Simulation summary

crystal & space group & case & functional & remark & result \\
\hline
strontium iridium silicide SrIr$_{2}$Si$_{2}$ & No. 129 & (100)-oriented surface, 8.3 Å film & HSE & - & N(E) within ~0.2 eV of E$_{F}$ 0.447 states/eV per atom \\
hafnium zinc carbide Hf$_{2}$ZnC & - & thin film exposing the (10$\bar{1}$0) face, about 8 Å thick (on the ordered crystal's own axes), with Pb for the outermost Zn & vdW-DF3-opt1 & doubtful & N(E) within ~0.2 eV of E$_{F}$ 0.536 states/eV per atom \\
CoPd$_{3}$ intermetallic & No. 139 & (100)-oriented surface, 7.6 Å film & WC & - & N(E) within ~0.2 eV of E$_{F}$ 1.437 states/eV per atom; near-E$_{F}$ spin polarization -69.02 %; maximum local spin moment 2.171 Bohr magnetons \\
AuCu$_{2}$InSn$_{4}$ intermetallic & No. 164 & (11$\bar{2}$0)-oriented surface, 10.8 Å film & HSE03 & - & N(E) within ~0.2 eV of E$_{F}$ 0.375 states/eV per atom \\
strontium platinum zinc germanide SrPt$_{2}$ZnGe & No. 119 & (100)-oriented surface, 10.8 Å film & r²SCAN & - & N(E) within ~0.2 eV of E$_{F}$ 0.438 states/eV per atom \\
chromium boride CrB$_{2}$ & No. 166 & (11$\bar{2}$0)-oriented surface, 8.7 Å film & GGA-PBEsol & - & N(E) within ~0.2 eV of E$_{F}$ 0.500 states/eV per atom; near-E$_{F}$ spin polarization -0.65 %; maximum local spin moment 0.892 Bohr magnetons \\
FePd$_{2}$Cu intermetallic & - & thin film exposing the (100) face, about 8 Å thick ({110} on the underlying tetragonal axes), with Zn for the outermost Cu & HISS & doubtful: the cells may be in different spin or electronic states, so their differences needn't come from the stated change & N(E) within ~0.2 eV of E$_{F}$ 0.213 states/eV per atom; near-E$_{F}$ spin polarization -16.13 %; maximum local spin moment 3.633 Bohr magnetons \\
Ba$_{4}$Zn$_{2}$In intermetallic & No. 166 & (0001)-oriented surface, 9.3 Å film & HSE & - & N(E) within ~0.2 eV of E$_{F}$ 0.697 states/eV per atom \\
PdNiSn$_{2}$ intermetallic & No. 164 & - & LDA & - & N(E) within ~0.2 eV of E$_{F}$ 0.512 states/eV per atom; ⟨v$_{F}$⟩ 7.227 10⁵ m/s \\
Pt5Ni4 & C2/m & (100) surface, 8.0 Å film & mBEEF & - & N(E) within ~0.2 eV of E$_{F}$ 0.749 states/eV per atom; near-E$_{F}$ spin polarization -36.42 %; maximum local spin moment 1.179 Bohr magnetons \\
MnP-type IrSi & Pnma & - & SOGGA & - & N(E) within ~0.2 eV of E$_{F}$ 0.445 states/eV per atom \\
TiTaCN & R3m & (11-20) surface, 7.7 Å film & r²SCAN & doubtful & N(E) within ~0.2 eV of E$_{F}$ 0.364 states/eV per atom \\
scandium rhodium platinum boride Sc$_{2}$Rh$_{4}$Pt$_{2}$B & No. 139 & (101)-oriented surface, 9.2 Å film & HSE & - & N(E) within ~0.2 eV of E$_{F}$ 0.621 states/eV per atom \\
PdPt$_{5}$Ge$_{2}$Si & No. 38 & (010)-oriented surface, 11.4 Å film & GGA-PBEsol & - & N(E) within ~0.2 eV of E$_{F}$ 0.343 states/eV per atom \\
vanadium tin selenide VSnSe$_{4}$ & No. 12 & atomically thin sheet, 2 layers & rVV10 & - & N(E) within ~0.2 eV of E$_{F}$ 0.524 states/eV per atom; near-E$_{F}$ spin polarization 47.00 %; maximum local spin moment 1.167 Bohr magnetons \\
Hf$_{5}$NbRu$_{6}$ intermetallic & No. 71 & (001)-oriented surface, 6.8 Å film & GGA-PBEsol & - & N(E) within ~0.2 eV of E$_{F}$ 0.721 states/eV per atom \\
Co$_{6}$ScGe$_{4}$Si$_{2}$ & No. 191 & (10$\bar{1}$1)-oriented surface, 11.2 Å film & LDA & - & N(E) within ~0.2 eV of E$_{F}$ 0.690 states/eV per atom \\
Sc$_{3}$AsS$_{2}$ & No. 164 & (10$\bar{1}$0)-oriented surface, 6.4 Å film & r²SCAN+SOC & - & N(E) within ~0.2 eV of E$_{F}$ 0.433 states/eV per atom \\
Ga$_{3}$B$_{2}$P$_{3}$Sb$_{2}$ & No. 160 & - & HSE & - & N(E) within ~0.2 eV of E$_{F}$ 0.083 states/eV per atom \\
CoPt$_{3}$Ni$_{3}$ intermetallic & - & thin film exposing the (010) face, about 7 Å thick (on the ordered crystal's own axes) & HSEsol & - & N(E) within ~0.2 eV of E$_{F}$ 0.335 states/eV per atom; near-E$_{F}$ spin polarization -19.04 %; maximum local spin moment 2.392 Bohr magnetons \\
chromium platinum boride Cr$_{2}$Pt$_{6}$B & - & thin film exposing the (111) face, about 14 Å thick (on the ordered crystal's own axes), with V for the outermost Cr & GGA-PBEsol & - & N(E) within ~0.2 eV of E$_{F}$ 0.888 states/eV per atom; near-E$_{F}$ spin polarization 80.87 %; maximum local spin moment 3.351 Bohr magnetons \\
Sc$_{3}$Rh$_{4}$Cu intermetallic & No. 166 & - & r²SCAN & - & N(E) within ~0.2 eV of E$_{F}$ 0.390 states/eV per atom \\
Sn$_{3}$TeSe$_{3}$ & No. 11 & (001)-oriented surface, 11.6 Å film & HSE & doubtful & N(E) within ~0.2 eV of E$_{F}$ 0.382 states/eV per atom \\
vanadium tungsten silicide V$_{2}$WSi$_{6}$ & No. 21 & - & r²SCAN & - & N(E) within ~0.2 eV of E$_{F}$ 0.427 states/eV per atom \\